[r2SCAN] Sr2CaBN3 [P4/mmm], (110) surface, 13.0 Å film: surface energy = 0.55 J/m²
[HSE06] Ta2AuAl [P4mm], (110) surface, 6.0 Å film: computed bandgap = 0.00 eV
[SevenNet-0 (machine-learned potential)] BaSrNb4O12 [P2/m]: K0 = 100 GPa
[r2SCAN] MgPb4S4Se [Imm2], (100)-oriented surface, 4.1-Å-thick slab: surface energy = 0.27 J/m²
[evGW@r2SCAN] Be4Si4SbNAs6 [P1]: median energy of optical transitions = 5.106 eV
[PBEsol] MgCdSe2 [I-42d]: formation energy from the elements = -0.89 eV/atom
[rVV10] Zr2TaNbTe8 [P-3m1], neutral Te monovacancy (site 3 of 4), 36-atom cell, μi = μi(pure element) (remark: doubtful: a reported test of magnetic order or of stability may not show what is said of it): E_f = 2.38 eV
[PBEsol] HfTi3Mn2 [P4/mmm], (110) surface, 8.5 Å film: DOS within ~0.2 eV of EF = 1.188 states/eV per atom
[HSE12] Sc10SnSiSe8 [P4/m]: computed bandgap = 0.00 eV
[r2SCAN] In6N5As [Cm], neutral As antisite on the N site (site 2 of 3), 36 atoms per supercell: mean radial displacement of the defect's first coordination shell (positive outward) = 0.323 Å, displacement d_max of the most displaced host atom = 0.389 Å
[SOGGA] Zr4Sb2AsP [P-3m1], (11-20)-oriented surface, 9.6-Å-thick slab: work function φ = 3.93 eV
[PBEsol] Lu3TaO7 [C2221], Ti substitutional on Lu (7-fold site), 1 in every 12 substituted: energy of substitution = 2.45 eV